hybrid DFT (HSE06) run on TiAuGa intermetallic [F-43m], on the lattice of HfAuGa finished: calculated band gap = 0.88 eV
DD-RSH-CAM+SOC run on LaYTa2O8 [P2] finished: calculated band gap = 6.91 eV